DFT results

PBEsol+D3 gives orthorhombic tridymite (silicon dioxide) (space group C2221) (sheared by +1.8% between the [001] and [100] axes) (remark: doubtful) a hole mass (harmonic mean over directions) of 2.748 m_e.